## δ-NiIn [Pm-3m], (110) surface, no spin
r2SCAN results
E<sub>surf</sub>: 1.02 J/m²

## Ag<sub>2</sub>InAlO<sub>4</sub> [P-3m1]
DD-RSH-CAM with spin-orbit coupling results
calculated E<sub>g</sub>^dir − E<sub>g</sub> (DD-RSH-CAM): 0.98 eV

## LiTlI4 [I-4]
r2SCAN+rVV10 results
formation enthalpy: -0.66 eV per atom

## Au<sub>2</sub>Al<sub>3</sub>Pb [P-3m1]
PBEsol results
formation enthalpy: -0.32 eV per atom

## ScSbS3 [R-3]
r2SCAN+rVV10 results
net magnetic moment μ: 0.00 μB per atom

## Mg4Te3S [Pmm2]
r2SCAN+rVV10 results
formation enthalpy: -1.15 eV per atom

## CaMn2O4 [Pbcm]
r2SCAN+U results
shear modulus: 79 GPa
Young modulus: 196 GPa

## Zr<sub>9</sub>Sn<sub>4</sub>C<sub>6</sub> [R-3m]
r2SCAN results
formation enthalpy: -0.87 eV per atom

## Li<sub>8</sub>Cd<sub>4</sub>InSn<sub>2</sub>SbTe<sub>16</sub> [Pm], silver interstitial (Ag<sub>i</sub>)
r2SCAN+rVV10 results
Δμ<sub>tot</sub> of the cell upon incorporation of a single Ag atom: 0.00 μ_B

## Ti7S8 [Amm2]
PBEsol results
atomic volume: 14.8 A^3/atom

## lithium monoarsenide (LiAs) [P3<sub>2</sub>21]
r2SCAN results
formation enthalpy: -0.49 eV per atom

## TaWGe (11-21) surface [P-62m]
r2SCAN results
remark: on the WGe side of (11−21), with the saddle 0.01 eV below the gas
activation barrier E<sub>a</sub> for dissociative adsorption of CH<sub>4</sub>(g) calculated with the r2SCAN functional: 0.00 eV